polar orthorhombic (Pca21) Hf0.75Zr0.25O2 with Si on 3.12% of the cation sites, stress-free, one quasi-random Hf23Zr8SiO64 cell, single domain, axis 1 the long one and 3 along the polarization as counted from fluorite by r²SCAN+rVV10 (remark: not checked against measurements) => elastic stiffness coefficient c44 (Voigt notation) 83 GPa, elastic stiffness coefficient c55 (Voigt notation) 79 GPa, elastic stiffness coefficient c66 (Voigt notation) 113 GPa